Calculated properties

crystal & system & functional & remark & result \\
\hline
amorphous SiO2 with 4.1 OH per nm² & reaction [C7H17NO2Si]H* + Hf(NMe2)4 → [C7H17NO2Si]Hf(NMe2)3* + HNMe2 (Hf(NMe2)4 = tetrakis(dimethylamido)hafnium) at a full inhibitor layer of (3-aminopropyl)triethoxysilane (bound by APTES + H* → SiC7H18NO2* + C2H6O; 1.4 per nm²), less one molecule per cell,, 1.45 nm² cell & ωB97M-V//r2SCAN+rVV10 & not checked against measurements; one patch of a glass that a learned potential made; other bonds change too; the slab has a lower form & reaction energy (from the separated reactants to the adsorbed products) -1.11 eV; reaction energy (from the separated reactants to the separated products) -0.30 eV \\
4H-SiC & Y-for-C substitution (YC), polytype 4H, site C(k), defect charge +3, Y off-site after relaxation, similar to interstitial + adjacent vacancy, free-carrier scattering excluded, 1E20 defects/cm3, temperature 300 K, relaxation-time approx. & HSE06 (partly with r2SCAN force constants) + T-matrix and Boltzmann transport & the same calculation in r2SCAN missed its lab check on dopants that give free carriers; the defect's scattering is probably a little low; from a small supercell, whose images affect the defect strongly & phonon frequency (below which 50% of the heat is carried) 2.1 THz; phonon mean free path (below which 50% of the heat is carried) 2800 nm \\
hexafluorobutadiene adsorbed on TiN(111), with a full layer of O in the places of the next N, and H on one O in three & 1.08 intact molecules per nm² & vdW-DF2 & not checked against measurements; an idealized termination; at best metastable, as a reacted form is lower in r2SCAN+rVV10 & adsorption energy (negative if bound) -0.62 eV \\
pre-reaction complex of the gas-phase ligand exchange IrCl(CO)$_{3}$ + Al(CH$_{3}$)$_{3}$ → Ir(CH$_{3}$)(CO)$_{3}$ + Al(CH$_{3}$)$_{2}$Cl & multiplicity = 1 & r2SCAN-D4//ωB97X-D3(BJ) & not checked against measurements & enthalpy at 298 K relative to the separated reactants -50.8 kJ/mol \\